Computed values

[r2SCANh] K15N16HO16F32 (space group Cm, monoclinic): net spin moment = 0.0 μB/atom
[DFT-r2SCAN] TlNdO3 (space group Ibca) (remark: 4f moments left out): net spin moment = 0.0 μB/atom
[HSE06+D3] SiAs (space group R3m): net spin moment = 0.0 μB/atom
[DFT-HSE06] AlCrO3 (space group P63/mmc, hexagonal) (remark: the magnetic order is undecided): net spin moment = 0.0 μB/atom
[DFT-PBEsol] BaLaPd4GeSi3 (space group P4/nmm, tetragonal): net spin moment = 0.0 μB/atom
[DFT-r2SCAN] KW19N30 (space group P-62m, hexagonal): net spin moment = 0.0 μB/atom
[DFT-r2SCAN] CaTa2N2 (space group R-3m): net spin moment = 0.0 μB/atom
[DFT-r2SCAN] Ni5GaAs (space group P4/mmm, tetragonal): net spin moment = 0.0 μB/atom